r2SCAN+rVV10 run on m-ZrO2 (011) slab in vacuum (P21/c, 8 cation layers), under +3% biaxial strain, clean surfaces (remark: not checked against measurements) finished: mean cation–O bond length for 2-coordinate O at the surface = 1.98 angstrom, average Bader charge of surface O_2c = -1.21 e, mean cation–O bond length for 3-coordinate O at the surface = 2.15 angstrom, average Bader charge of surface O_3c = -1.33 e
r2SCAN+rVV10 run on m-HfO2 (001) slab in vacuum (P21/c, 3 cation layers), clean slab (remark: not checked against measurements; it may have no barrier to the lower form; only metastable) finished: average bond length of 2-fold coordinated O at the surface with the higher vacuum level = 2.03 angstrom, average partial charge (Bader) of O with cation coordination number 2 at the higher-vacuum-level termination = -1.27 e, average bond length of 3-fold coordinated O at the surface with the higher vacuum level = 2.04 angstrom, average partial charge (Bader) of O with cation coordination number 3 at the higher-vacuum-level termination = -1.27 e, average bond length of 4-fold coordinated O at the surface with the higher vacuum level = 2.24 angstrom, average partial charge (Bader) of O with cation coordination number 4 at the higher-vacuum-level termination = -1.36 e